1. Ga₄Al₃P₂As₅ (Imm2): r²SCAN CBM effective mass 0.23 mₑ
2. C4H10F4GeS2 (P21/c), at 6 GPa: HISS CBM effective mass 1.47 mₑ
3. monoclinic tungstia (P2₁/c), biaxially strained by +1% in the (010) plane: HSE06 CBM effective mass 0.39 mₑ; vs experiment: unstrained WO3 (P21/c): electron mass 0.9 m_e (298 K, approximate value)
4. InSH (Pm), under uniaxial strain of +2% in the [001] direction, other dimensions fixed: r2SCAN+D3(BJ) CBM effective mass 0.32 mₑ
5. phenacite-type trigermanium tetranitride, +1.2% shear, axes [11̄00] and [112̄0]: AM05 CBM effective mass 0.27 mₑ
6. Zn₃PbHg₂S₆ (P1): PBEsol CBM effective mass 0.25 mₑ
7. pyrochlore Bi2Sn2O7 (Fd-3m), -2% biaxial strain in the (110) plane: HLE16 (remark: doubtful) CBM effective mass 1.91 mₑ
8. CO2 (P42/mnm), at 4 GPa: HISS CBM effective mass 0.88 mₑ
9. PbH₃Br (Cmc2₁): rVV10 CBM effective mass 0.30 mₑ
10. MgHg2Zn3Te6 (P3m1), -2.4% biaxial strain in the (10-10) plane: PBEsol CBM effective mass 0.05 mₑ
11. Ti₃Pt₂NiSi₃ (P3m1): PBEsol CBM effective mass 1.84 mₑ
12. SbOBr (P4/nmm), +4.5% biaxial strain in the (001) plane, other dimensions held: r2SCAN+D3(BJ) CBM effective mass 0.35 mₑ
13. C₆H₁₈AlCl₃N₂ (Pnma), under uniaxial strain of +2% in the [100] direction, other dimensions fixed: r2SCAN+D3(BJ) CBM effective mass 1.13 mₑ
14. chalcopyrite magnesium silicon nitride (I4̄2d): LAK CBM effective mass 0.43 mₑ
15. magnesium boronitride (P4/mmm): r²SCAN CBM effective mass 0.30 mₑ
16. BaZrGeO₅ (C2/c): PBEsol CBM effective mass 0.53 mₑ
17. In₂AlN₃ (P3m1), ε_[0001] = +1.5%, uniaxial: PBEsol (remark: doubtful: the gap is so narrow that the bands may be inverted) CBM effective mass 0.06 mₑ
18. CCl₃F₃Si (C2/m), 3 GPa: rVV10 CBM effective mass 1.83 mₑ
19. Ge₂ZnO₂Cl₂ (C2/m): HLE17 CBM effective mass 0.77 mₑ
20. KNbO3 (Pm-3m), at 12 GPa: MVS CBM effective mass 0.41 mₑ
21. InAl4PSb4 (I-4): TASK CBM effective mass 0.30 mₑ
22. C₁₆H₁₁N₃ (P1̄), 3 GPa: HLE16 (remark: doubtful) CBM effective mass 9.26 mₑ
23. Cs₃SF (Pm3̄m): TM CBM effective mass 0.29 mₑ
24. C11H24Cl6Tl2Te2 (P-1): HSE06+D3 CBM effective mass 1.79 mₑ
25. Ag₃SO₄F (P4̄3m), biaxially strained by -3.6% in the (001) plane: PBEsol CBM effective mass 0.42 mₑ
26. BaTa₂Se₂S₄ (Cm): r²SCAN CBM effective mass 1.07 mₑ
27. RbMgCrCl₆ (P312): HLE16 (remark: doubtful) CBM effective mass 8.88 mₑ
28. ZnCdSi₂As₄ (I4̄): PBEsol CBM effective mass 0.07 mₑ
29. MgTa2S4 (Pnnm): r²SCAN (remark: doubtful) CBM effective mass 0.52 mₑ
30. ScSiO (R3̄m): vdW-DF2 (remark: doubtful: the gap is so narrow that the bands may be inverted) CBM effective mass 0.85 mₑ
31. CsAlAsH (P3m1), (0001) biaxial strain, ε_∥ = +2.4%, ε_⊥ = 0: LDA CBM effective mass 0.16 mₑ
32. GeO2 (Ama2): r²SCAN CBM effective mass 0.49 mₑ